DFT results

Calculations on Ag2Te2S (C2/m) with DFT-r2SCAN yield a heat of formation of -0.02 eV per atom.